First-principles data

Sb substituting for Se (6-fold site) in Ge2Se3 in R-3m (1 in 21) was studied in r2SCAN+rVV10, where its electronic DOS in a window of about ±0.4 eV centered on the Fermi energy equals 0.381 states/eV per atom. orthorhombic Bi₃Sb₅O₄S₈ in Imm2 was studied in EV93, where its E_onset (α = 10 μm⁻¹) equals 1.024 eV, its optical reflectivity at a wavelength of 589 nm equals 46.07 %, its refractive index at a wavelength of 589 nm equals 3.436, its optical constant k at λ = 589 nm equals 2.410, its refractive index at a wavelength of 193 nm equals 1.195 and its optical constant k at λ = 193 nm equals 2.077. A (1 1 0)-oriented surface of tetragonal TiPtO₄ in I4₁md (13.8 Å film) was studied in HSE12+SOC, where its calculated lowest direct band-gap energy E_dir equals 2.428 eV. monoclinic Mg₈Pt₄Pd₂ZnIn in P2/m was studied in HSE06 (remark: doubtful: this method may have relaxed the cell to another structure than the given one), where its enthalpy of mixing ΔH_mix from the R3̄m end members Mg₄Pt₂PdIn and Mg₄Pt₂PdZn equals 1.859 meV/atom. A (1 1 0)-oriented surface of tetragonal PdAu₈ in I4/mmm (6.1 Å film) was studied in PBEsol, where its calculated band gap Eg equals 0.00 eV. Within LDA, a neutral carbon monovacancy (V(C)) (site 2 of 3) in rhombohedral Hf₈C₅N₃ in R3̄m (32-atom cell, from the pure elements) (remark: doubtful: it includes the strain energy of another functional's geometry) is found to have a defect formation energy of 1.98 eV. trigonal La₃Al₅SnO₁₄ in P321 was studied in HSE06, where its calculated band gap Eg equals 5.85 eV. Within PBEsol, cubic Mn₄CoCu₇Al₄ in P4̄3m is found to have a magnetization M of 0.88 μB per atom. monoclinic K₂ThAu₂Te₄ in C2/m was studied in revTPSS (remark: doubtful), where its effective mass of electrons equals 0.59 m₀. Within HSE06, rhombohedral Ta₂V₃Mo in R3̄m (remark: doubtful: it includes the strain energy of another functional's geometry) is found to have an enthalpy of mixing ΔH_mix from the Fd3̄m end members TaV₂ and TaMo₂ of -120.6 meV/atom. Within HSE06, a slab cut parallel to the (010) plane of TiCoNi₂Al₂ (about 12 Å thick (on the ordered crystal's own axes), with Cu for the outermost Al) is found to have a work function of 4.32 eV. Within r²SCAN, a neutral tungsten antisite on the iridium site (W(Ir)) (site 1 of 3) in monoclinic W₂Ru₃Ir₃ in Pm (32-atom cell) is found to have an electronic DOS in a window of about ±0.4 eV centered on the Fermi energy of 0.582 states/eV per atom. Within r2SCAN+D3(BJ)+SOC, a (1 0 0)-oriented surface of PbFCl-type yttrium fluorosulfide (14.9 Å film) is found to have a calculated lowest direct band-gap energy E_dir of 2.088 eV. Chromium-site molybdenum (Mo(Cr)) in tetragonal V₅W₂Cr in I4/mmm (1 in 4) was studied in PBEsol, where its energy of substitution equals -0.21 eV. Within r²SCAN, carbon-site boron (B(C)) (next to 2 Ge and 2 Si) in monoclinic ordered Ge₁.₅Si₃.₅C in Cm (1 in 6) is found to have an a of 12.15 Å, a b-axis length of 3.582 Å, a c-axis lattice parameter of 10.45 Å, an average of the 4 shortest interatomic distances from the doping site of 2.058 Å and a relative change in volume per atom of 0.496 %. Within HISS, Ag substituting for Pt in Sc3Ru2Pt in P-3m1 (1 in 6) is found to have an electronic DOS in a window of about ±0.4 eV centered on the Fermi energy of 0.320 states/eV per atom.